* alpha-MoB2: WC density of states within about 0.4 eV of the Fermi level 0.488 states/eV per atom
* Ba2Au3Cu (space group Fmmm), neutral Cu-on-Au antisite (site 1 of 2), 36-atom cell: PBEsol density of states within about 0.4 eV of the Fermi level 0.402 states/eV per atom
* Ca2Pd3Sb (space group P63/mmc): HSE06 density of states within about 0.4 eV of the Fermi level 0.417 states/eV per atom
* La4PtSeS2 (space group P2/m): mBEEF density of states within about 0.4 eV of the Fermi level 0.698 states/eV per atom
* Hf5Ga2N3 (space group R-3m): r2SCAN density of states within about 0.4 eV of the Fermi level 0.311 states/eV per atom
* Ag6BiAsO8 (space group R3): vdW-DF3-opt2 density of states within about 0.4 eV of the Fermi level 0.434 states/eV per atom
* VPd (space group P4/nmm): r2SCAN density of states within about 0.4 eV of the Fermi level 0.963 states/eV per atom
* PdSe2 (space group Pa-3), Re_Pd, 1 out of 8: optB88-vdW density of states within about 0.4 eV of the Fermi level 0.563 states/eV per atom